{"formula": "SiMe3(OMe) adsorbed on bare Ru(0001)", "case": "0.99 intact molecules per nm²", "xc": "vdW-DF2", "remark": "the same calculation in r2SCAN+rVV10 missed its lab check", "adsorption energy (negative if bound) [eV]": -0.54}
{"formula": "gaseous SbH2(NEtMe)", "case": "name: (ethylmethylamido)dihydridoantimony", "xc": "CCSD(T)//ωB97X-D3(BJ)", "remark": "not checked against measurements", "vertical ionization energy [eV]": 8.21}
{"formula": "clean Cu(111)", "case": "Cl atom (bonded to Al, and to Cu of the surface) of intact adsorbed AlMe2Cl, adsorption density 1.14 nm⁻²", "xc": "r²SCAN ΔSCF on r²SCAN+rVV10 geometries", "remark": "not checked against measurements", "core-level Cl 2p3/2 binding-energy shift (relative to Cl bonded to Al in gaseous AlMe2Cl, after adding the adsorbate-free surface's work function) [eV]": -2.03, "initial-state part of the Cl 2p3/2 shift (relative to Cl bonded to Al in gaseous AlMe2Cl, after adding the adsorbate-free surface's work function) [eV]": 0.91, "final-state (screening) part of the Cl 2p3/2 shift (relative to Cl bonded to Al in gaseous AlMe2Cl, after adding the adsorbate-free surface's work function) [eV]": -2.94}
{"formula": "diamond-cubic Ge", "sg": "Fd-3m", "case": "Co on Ge's site", "xc": "DFT-r2SCAN", "distance from the Co atom to its nearest neighbour, Ge (charge 0) [Å]": 2.29, "displacement of the Co atom from the lattice site (charge 0) [Å]": 0.03, "distance from the Co atom to its nearest neighbour, Ge (charge -1) [Å]": 2.29, "displacement of the Co atom from the lattice site (charge -1) [Å]": 0.06}
{"formula": "pair of neutral Zr and Nb atoms in vacuum", "case": "minimum-energy electronic state among those found", "xc": "scalar-relativistic r²SCAN", "energy of the next electron configuration found above the lowest (1.8 Å apart) [eV]": 0.48, "energy of the next electron configuration found above the lowest (2 Å apart) [eV]": 0.42}
{"formula": "amorphous SiO2 surface with an OH density of 4.1 nm⁻²", "case": "reaction [C2H3O2]* + RuCp2 → C5H5* + [C2H3O2]Ru(C5H5) (RuCp2 = bis(cyclopentadienyl)ruthenium) at a full inhibitor layer of acetic acid (bound by AcOH + OH* → C2H3O2* + H2O; 3.4 per nm²), less one molecule per cell,, supercell area of 1.45 nm²", "xc": "HSE06-D3(BJ)//r²SCAN+rVV10", "remark": "not checked against measurements; one patch of a glass that a learned potential made; the slab has a lower form", "reaction energy (from the separated reactants to the adsorbed products) [eV]": 1.55, "reaction energy (from the separated reactants to the separated products) [eV]": 2.91}
{"formula": "rutile-phase TiO2 with 4 substitutional Sn on the Ti sublattice per 8-formula-unit supercell", "case": "SQS, no configurational averaging, zero stress, space group: Cm, axes: ideal rutile cell, a ≤ b", "xc": "DFT-PBEsol", "remark": "the same calculation in r2SCAN+rVV10 missed its lab check; the cell is polar, so this may be a frozen ferroelectric's response; undoped rutile TiO2 comes out much too soft", "soft-mode frequency along a [cm-1]": 91, "soft-mode frequency along b [cm-1]": 91, "soft-mode frequency along c [cm-1]": 125, "soft-mode share of the ionic permittivity along a": 0.18, "soft-mode share of the ionic permittivity along b": 0.18, "soft-mode share of the ionic permittivity along c": 0.33}
{"formula": "β-Si3N4(0001) (6.0 NH2/nm², 6.0 NH/nm²)", "case": "C atom (in C8H8O2Ru; bonded to O and Ru; one of 2 alike) of the adsorbed product of the step Ru(chd)(CO)3 → Ru(chd)(CO)2* + CO (chd = 1,3-cyclohexadiene), adsorption density 0.67 nm⁻²", "xc": "r²SCAN on r²SCAN+rVV10 geometries", "remark": "the product may have lower forms", "Bader charge of C (ground state) [e]": 0.90, "Bader charge of C (with the core hole, counting its charge) [e]": 0.33, "adsorbate's gain of Bader electrons with the core hole (which overstates the charge transfer)": 0.15, "range of the initial-state C 1s shifts over the like atoms (highest less lowest) [eV]": 0.07}
{"formula": "a-Ga-Zn-O (cation ratio Ga:Zn = 1:1)", "case": "metal with a share of the trapped electrons at an O vacancy holding one H (charge -1; with two electrons trapped on metals)", "xc": "LAK ΔSCF on r²SCAN geometries", "remark": "not checked against measurements; a learned potential made the glass; without the cell's charged background, about 0.2 eV higher per unit of positive charge; most sites are probably less stable than at charge +1", "core-level Ga 2p binding-energy shift (relative to its element's mean in the defect-free film, mean over 8 sites where that is Ga) [eV]": -0.68, "core-level Ga 2p binding-energy shift (relative to its element's mean in the defect-free film, lowest of 8 sites where that is Ga) [eV]": -1.18, "core-level Ga 2p binding-energy shift (relative to its element's mean in the defect-free film, highest of 8 sites where that is Ga) [eV]": -0.39, "core-level Zn 2p binding-energy shift (relative to its element's mean in the defect-free film, mean over 4 sites where that is Zn) [eV]": -0.05, "core-level Zn 2p binding-energy shift (relative to its element's mean in the defect-free film, lowest of 4 sites where that is Zn) [eV]": -0.55, "core-level Zn 2p binding-energy shift (relative to its element's mean in the defect-free film, highest of 4 sites where that is Zn) [eV]": 0.34}
{"formula": "the reaction Ru(CH3)Cl(CO)3* + H* → RuCl(CO)3* + CH4* on Al-terminated RuAl(100)", "xc": "harmonic transition-state theory on rev-vdW-DF2", "remark": "this method missed its lab check on barriers", "log10 of the forward rate constant in s⁻¹ (200 °C, per site at unit coverages)": 2.2, "log10 of the forward rate constant in s⁻¹ (300 °C, per site at unit coverages)": 4.1, "log10 of the forward rate constant in s⁻¹ (400 °C, per site at unit coverages)": 5.4, "log10 of the backward rate constant in s⁻¹ (300 °C, per site at unit coverages)": -6.3}
{"formula": "RuH(PF3)2⁻(g) → RuH(PF3)(g) + PF3⁻(g)", "xc": "ωB97M-V//ωB97X-D3(BJ)", "remark": "not checked against measurements", "dissociation energy at 0 K [eV]": 4.01}
{"formula": "C1 Si1", "sg": "No. 186", "case": "H_i at the Si-terminated core of the 90° Shockley partial of a basal-plane dislocation, 4H polytype, Burgers vector 1/3⟨1-100⟩, line along ⟨11-20⟩, glide plane (0001), core structure: glide set, with the double-period reconstruction, one defect per 12.3 Å of line", "xc": "DFT-r2SCAN", "remark": "this method missed its lab check in Si", "binding energy to the dislocation (positive if they attract, charge +1) [eV]": 1.49, "binding energy to the dislocation (positive if they attract, charge 0) [eV]": 1.50, "binding energy to the dislocation (positive if they attract, charge -1) [eV]": 0.74}
{"formula": "Ni2 Sc1 Si2", "sg": "No. 139", "case": "single-crystalline, (110) top surface, in-plane current with I ⟂ [1-10], specularity parameter p = 0 at all surfaces", "xc": "r²SCAN + a Boltzmann size-effect model", "remark": "not checked against measurements; its bulk resistivity comes from a calculation that missed its lab check", "thin-film resistivity at 295 K (5 nm thick) [μΩ cm]": 16.4, "thin-film resistivity at 295 K (10 nm thick) [μΩ cm]": 13.6, "thin-film resistivity at 295 K (20 nm thick) [μΩ cm]": 12.2}
{"formula": "gas-phase dissociative electron attachment e⁻ + AlCl2(dmae) → AlCl2⁻ + dmae", "case": "dmae: 2-dimethylaminoethoxo", "xc": "r²SCAN-D4//ωB97X-D3(BJ)", "remark": "not checked against measurements", "thermochemical threshold energy at 0 K [eV]": 3.57}
{"formula": "the reaction cyclo[CH(SiCl3)CHCHCHCH]* → cyclo[CH(SiCl2)CHCHCHCH]* + Cl* on Si-terminated tetragonal MoSi2(112)", "xc": "harmonic transition-state theory on RPBE//rev-vdW-DF2", "remark": "the surface itself rearranges", "log10 of the backward rate constant in s⁻¹ (300 °C, per site at unit coverages)": -3.0}
{"formula": "second intermediate in the aqueous cleavage of the Si-O bond of Si(OSiH3)2F-OSiH3 (a cluster model of SiO2) by F⁻", "case": "3 further explicit waters, etchant at 1 mol/L, associative path; at this point: adduct", "xc": "ωB97M-V/SMD//B3LYP-D4", "Si-O Wiberg bond order (bond to the leaving group)": 0.58, "intrinsic atomic orbital charge on the central Si [e]": 1.89, "intrinsic atomic orbital charge on the leaving O [e]": -1.02}
{"formula": "monoclinic (P21/c) Hf0.5Zr0.5O2 with Sc on 6.25% of the cation sites and compensating vacancies on 1.56% of the O sites", "case": "clamped to the polar phase's (001) plane at +2% biaxial strain, in its own lowest orientation, one quasi-random Hf15Zr15Sc2O63 cell", "xc": "r²SCAN+rVV10", "remark": "not checked against measurements", "shortest edge of the pseudocubic cell [Å]": 5.135, "middle edge of the pseudocubic cell [Å]": 5.141, "longest edge of the pseudocubic cell [Å]": 5.346}
{"formula": "reaction Si(CH3)(N(CH3)2)* → SiN(CH3)2* + CH3* on Mo(110)", "xc": "r²SCAN+rVV10//rev-vdW-DF2", "remark": "not checked against measurements", "reaction energy (each species adsorbed separately) [eV]": -0.31}
{"formula": "the gas-phase dissociative electron attachment e⁻ + SnHEt → SnH⁻ + C2H5", "xc": "B2GP-PLYP-D3(BJ)//ωB97X-D3(BJ)", "remark": "not checked against measurements", "thermochemical threshold energy at 0 K [eV]": 1.02}
{"formula": "OH-covered Cu2O(100) (5.6 bridging OH per nm²), a model for native Cu oxide", "case": "reaction O-H* + Ru(tmm)(CO)3 → O-Ru(CO)3(tmm·H)* (Ru(tmm)(CO)3 = tricarbonyl(trimethylenemethane)ruthenium) at a full inhibitor layer of (dimethylamino)trimethylsilane (bound by SiMe3(NMe2) + H* → SiC3H9* + C2H7N; 2.8 per nm²), less one molecule per cell,, lateral cell area 1.43 nm², under 10 Pa of gas", "xc": "transition-state theory on r²SCAN+rVV10", "remark": "not checked against measurements; with estimated vibrations", "Arrhenius activation energy of the reaction from the adsorbed state (250 °C) [eV]": 1.17, "log10 of the prefactor of the reaction from the adsorbed state in s⁻¹ (250 °C)": 12.9, "log10 of the rate constant of the reaction from the adsorbed state in s⁻¹ (250 °C)": 1.6, "log10 of the reverse rate constant in s⁻¹ (250 °C)": 8.1, "log10 of the forward rate per site in s⁻¹, ignoring the reverse reaction (250 °C)": -5.4}
{"formula": "amorphous HfO2 with 6.7 OH per nm²", "case": "reaction [C2H3O2]* + HfCl4 → Cl* + [C2H3O2]HfCl3* at a full inhibitor layer of acetic acid (bound by AcOH + OH* → C2H3O2* + H2O; 6.7 per nm²), less one molecule per cell,, 1.19 nm² cell, gas at 10 Pa", "xc": "transition-state theory on r²SCAN+rVV10", "remark": "not checked against measurements; an unconfirmed saddle; one patch of a glass that a learned potential made; with estimated vibrations", "Arrhenius activation energy of the reaction from the adsorbed state (250 °C) [eV]": 1.44, "log10 of the prefactor of the reaction from the adsorbed state in s⁻¹ (250 °C)": 13.1, "log10 of the rate constant of the reaction from the adsorbed state in s⁻¹ (250 °C)": -0.8, "log10 of the forward rate per site in s⁻¹, ignoring the reverse reaction (250 °C)": -0.8}
{"formula": "wurtzite ZnS containing 25 at.% cadmium relative to total cations", "case": "unstressed, disorder represented by a single Zn36Cd12S48 quasirandom cell", "xc": "r²SCAN+rVV10", "volume per cation site [Å³]": 41.31, "c/a ratio": 1.637, "mean internal parameter u": 0.3748}
{"formula": "gaseous InH2(NHtBu)", "case": "name: (tert-butylamido)dihydridoindium", "xc": "ωB97M-V//ωB97X-D3(BJ)", "remark": "not checked against measurements", "vertical ionization energy [eV]": 8.21, "adiabatic ionization energy [eV]": 7.65, "adiabatic electron affinity [eV]": 0.39, "anion vertical detachment energy [eV]": 1.16}
{"formula": "amorphous oxide with a metal composition of In:Ga:Zn = 3:1:2", "case": "In atom (with a share of the trapped electrons; neighbours O at 2.05, 2.14, 2.15 and 2.37 Å; nearest metal In at 2.82 Å; 5.1 Å from the defect) at interstitial H (charge -1; as a hydroxyl; nearest metals Zn at 2.3 Å, In at 2.4 Å, In at 2.7 Å, In at 2.8 Å and In at 3.0 Å)", "xc": "DFT-r2SCAN", "remark": "a learned potential made the glass; metals trap two of the electrons, and in HSE06 such forms are almost never as stable as charge +1; includes a lasting rearrangement of the glass", "gain of s electrons in the atom's sphere (relative to the same atom without the defect)": 0.10}
{"formula": "SiO2 on Si(001) under 1.5% biaxial tension", "case": "O atom (bonded to 2 Si at 1.62 to 1.69 Å with an angle of 120°; 3.3 Å from the defect's centre; 0.5 Å into the Si from the interface) at a Si dangling bond (backed by three Si, a model of the Pb1 centre) (charge +1; 1.4 Å into the Si from the interface) in a stack", "xc": "HSE06 ΔSCF", "remark": "atoms' shifts narrowly missed their lab check; one small model of the interface; includes this model's interface dipole", "core-level O 1s binding-energy shift (relative to the mean line inside the amorphous SiO2 without the defect) [eV]": -1.01}
{"formula": "hydroxylated monoclinic ZrO2(-111), with 4.5 bridging OH per nm²", "case": "tetrakis(dimethylamido)hafnium adsorbed on a full inhibitor layer of butylphosphonic acid (bound by BuPO3H2 + OH* → PC4H10O3* + H2O; 4.5 per nm²), less one molecule per cell,, 1.33 nm² cell", "xc": "transition-state theory on rev-vdW-DF2//r²SCAN+rVV10", "remark": "not checked against measurements; the reference layer relaxed to a lower form; with estimated vibrations", "Arrhenius activation energy of molecular desorption (250 °C) [eV]": 0.67, "log10 of the rate constant of molecular desorption in s⁻¹ (150 °C)": 11.1, "log10 of the rate constant of molecular desorption in s⁻¹ (250 °C)": 12.6}
{"formula": "face-centered cubic Rh(110) with one adsorbed N atom in each surface cell", "case": "surface area per cell: 123 Å²", "xc": "DFT-r2SCAN", "remark": "not checked against measurements", "fraction of reflected electrons that keep their in-plane wavevector": 0.77, "fraction of electrons reflected into another band": 0.31}
{"formula": "CH4 adsorbate on a substrate-free MoS2 monolayer", "case": "0.72 intact molecules per nm²", "xc": "r²SCAN+rVV10", "remark": "not checked against measurements", "adsorption energy (negative if bound) [eV]": -0.12}
{"formula": "process H2O + Hf(OH)3(OAl(OH)2(H2O)) → Al(OH)3(H2O) + Hf(OH)4 in the aqueous phase", "case": "undissociated species, c = 1 mol/L, pure H2O as implicit solvent only", "xc": "r²SCAN-D4/SMD//B3LYP-D4", "remark": "checked against only a few measurements", "Gibbs energy of reaction at 25 °C [kJ/mol]": 16.1}
{"formula": "F_O defect in a-In-Ga-O (In/Ga = 1/2)", "case": "O site with d(O–Ga) = 1.82 Å and d(O–In) = 2.10, 2.21 Å in the defect-free cell, ε_F at CBM, μ = ½E(F2) and ½E(O2)", "xc": "DFT-r2SCAN", "remark": "a learned potential made the glass; not checked against measurements; one site in one model", "formation energy (charge +1) [eV]": -1.00}
{"formula": "Mg_4/graphene", "case": "before reaction with the surface", "xc": "DFT-PBEsol", "remark": "the same calculation in r2SCAN+rVV10 missed its lab check; a larger cell may hold a lower, longer shape", "energy of the heaped or upright form less the flat-lying form [eV]": -0.36}
{"formula": "bare Ta(110)", "case": "C atom (in C2H3O; bonded to 3 H and C) of reacted acetic acid (split into C2H3O (on Ta) and OH (on Ta)), coverage 0.81 per nm²", "xc": "RPBE ΔSCF on r²SCAN+rVV10 geometries", "remark": "other products may be lower", "core-level C 1s binding energy (from the Fermi level, calibrated to one measured line) [eV]": 284.80}